Computed values

Compound & Case & Theory & Remark & E$_{a}$(from adsorbed state, 250 °C) in the Arrhenius rate law [eV] & log10(k/s⁻¹) from the adsorbed state at 250 °C & log10 of the backward rate constant (s⁻¹) at 250 °C & E$_{a}$ for desorption of the gaseous product (Arrhenius, 250 °C) [eV] & Common logarithm of k$_{des}$ in s⁻¹ for the volatile product at 250 °C & Base-10 logarithm of the reactive sticking coefficient, 250 °C \\
\hline
amorphous SiO$_{2}$ with 4.1 OH per 100 Å² of surface & reaction [C4H9O3P]H* + HfCp2Me2 → [C4H9O3P]Hf(C5H5)2Me* + CH4 (HfCp2Me2 = bis(cyclopentadienyl)dimethylhafnium) at a full inhibitor layer of butylphosphonic acid (bound by BuPO3H2 + OH* → PC4H10O3* + H2O; 3.4 per nm²), less one molecule per cell,, 1.45 nm² slab cell, gas phase at 10 Pa & transition-state theory on optB88-vdW//r2SCAN+rVV10 & not checked against measurements; one patch of a glass that a learned potential made; the slab has a lower form; with estimated vibrations & 0.60 & 5.9 & -16.5 & 0.29 & 9.7 & -2.0 \\